First-principles data

* cyclo[CH(SiI)CHCHCHCH] adsorbed on Si/Ti-terminated C54-TiSi2(131) (axes a < b < c): optB88-vdW//rev-vdW-DF2 (remark: the same calculation in rev-vdW-DF2 missed its lab check) formation energy w.r.t. HI(g) + SiH4(g) + CH4(g) + H2(g) 2.89 eV
* nitrogen on the oxygen site near the interface of a-Al2O3 on a-InGaZnO4, 5.2 Å into the amorphous Al2O3 from interface 2, at a site bonded to 3 Al, Fermi level at the VBM of amorphous InGaZnO4, against N2 molecules and O2 molecules: HSE06 (remark: one site in one model; includes a wider rearrangement of the stack; not converged with the cell's size; an unsure charge correction; not checked against measurements) formation energy of the +5 charge state -4.87 eV, formation energy of the +3 charge state -0.49 eV
* adsorbed OH on Me-amd-precovered (2.5 nm⁻²) Ir(111), 1.61 nm² cell, Me-amd: N,N'-dimethylacetamidinate: r2SCAN+rVV10//rev-vdW-DF2 (remark: the same calculation in rev-vdW-DF2 missed its lab check on clean surfaces) formation energy (reference species: H2O(g), H2(g)) 0.11 eV
* interstitially incorporated O close to where the HfO2/SiO2 stack meets a strained Si0.75Ge0.25(001) layer pseudomorphic to Si, 0.0 Å into the Si0.75Ge0.25 from interface 1, the upper (001) face of Si0.75Ge0.25 against SiO2, bonded to 2 Si at charge 0, bonded to 2 Si at charge -2, Fermi level at the VBM of Si0.75Ge0.25, against O2 molecules: r2SCAN (remark: one site in one model; its rebonding leaves an atom further out short of a bond; not checked against measurements) formation energy of the -2 charge state -0.63 eV
* interstitial H at the interfaces of Si3N4 on both polar surfaces of GaN, 1.0 Å into amorphous Si3N4 from interface 1 (Ga face, (0001), of GaN against Si3N4), bonded to 1 N at charge +1 and to 1 Si at charge -1, E_F at the GaN VBM, vs. H2 molecules: HISS (remark: one site in one model; not checked against measurements) formation energy of the +1 charge state -3.10 eV
* Cu(cyclo[CH2CH2CHCHCH2CHCHCH]) adsorbed on Al/Cu-terminated θ-CuAl2(101): RPBE//rev-vdW-DF2 (remark: the same calculation in rev-vdW-DF2 missed its lab check) formation energy referenced to solid Cu and gas-phase CH4 and H2 9.96 eV
* an O vacancy near the interface of amorphous ZrO2 on amorphous SiO2, 3.0 Å into the amorphous ZrO2 from interface 2, at a site bonded to 4 Zr, Fermi level at the VBM of amorphous ZrO2, against O2 molecules: r2SCAN (remark: one site in one model; a lower structure may be missing; not checked against measurements) formation energy of the +2 charge state -1.84 eV
* Hf on Si's site near the interface of SiO2 on Si0.75Ge0.25(001) strained to Si, 1.4 Å into the amorphous SiO2 from interface 1, at a site bonded to 4 O, Fermi level at the VBM of Si0.75Ge0.25, against hcp Hf and Si: HSE06 (remark: one site in one model; a hybrid's energy for a metal is a doubtful reference; not checked against measurements) formation energy of the 0 charge state -1.18 eV
* NH2NH adsorbed on Ru(0001) precovered with 2.9 PF3 per nm², 1.02 nm² cell: optB88-vdW//rev-vdW-DF2 (remark: the same calculation in rev-vdW-DF2 missed its lab check on clean surfaces) formation energy (reference species: NH3(g), H2(g)) -0.12 eV, change in adsorbate binding energy from the clean surface (positive = weakened, negative = strengthened) -0.20 eV
* SiH2CH3 on Ni/Si-terminated NiSi(111) with 6.9 preadsorbed Cl atoms/nm², simulation cell of 1.16 nm² in the surface plane: RPBE//rev-vdW-DF2 (remark: the same calculation in rev-vdW-DF2 missed its lab check on clean surfaces) formation energy w.r.t. CH4(g) + SiH4(g) + H2(g) 0.66 eV, change in adsorbate binding energy from the clean surface (positive = weakened, negative = strengthened) 0.81 eV
* SiH3SiH2 adsorbed on Si-terminated tetragonal MoSi2(112) precovered with 14.5 F per nm², 1.24 nm² cell: optB88-vdW//rev-vdW-DF2 (remark: the same calculation in rev-vdW-DF2 missed its lab check on clean surfaces; the surface itself rearranges; the layer rearranges into a higher form than its reference, and a lower one may exist; an adsorbed state may be short-lived; the layer has a lower arrangement that the search missed; may include a further rebuilding of the surface) formation energy (reference species: SiH4(g), H2(g)) 0.03 eV, change in adsorbate binding energy from the clean surface (positive = weakened, negative = strengthened) 0.97 eV
* AlCpCl adsorbed on Al-terminated Ni2Al3(10-11): optB88-vdW//rev-vdW-DF2 (remark: the same calculation in rev-vdW-DF2 missed its lab check) formation energy relative to Al(s), CH4(g), HCl(g) and H2(g) 2.89 eV